an α-In2Se3-type monolayer of Al2Te3, uniform polarization reversal at fixed lattice, starting with the fourfold metal below and sixfold above, s is the path length over all atoms by r2SCAN+rVV10 (remark: not checked against measurements) → height of the middle anion above the metals' mean at s = 0.28 Å 0.42 Å, height of the middle anion above the metals' mean at s = 0.56 Å 0.40 Å, height of the middle anion above the metals' mean at s = 0.84 Å 0.37 Å, height of the middle anion above the metals' mean at s = 1.14 Å 0.32 Å, height of the middle anion above the metals' mean at s = 1.44 Å 0.27 Å, height of the middle anion above the metals' mean at s = 1.75 Å 0.20 Å